Calculated properties

PBEsol ΔSCF on r2SCAN+rVV10 geometries gives a surface Ir atom (bonded to 9 Ir, and to Mo of the adsorbate; 0.1 Å above the adsorbate-free surface's top heavy atom) beside the adsorbed product of the step MoO2Cl2 → MoOCl2* + O* on pristine iridium (111) substrate (areal coverage of 0.98 per square nanometer) (remark: its lab check passed, but had no case like this; the product may have lower forms) an E_B(Ir 4f7/2) (E_F = 0, calibrated to one experimental line) of 60.77 eV and an Ir 4f7/2 core-level shift with respect to the substrate line of -0.04 eV.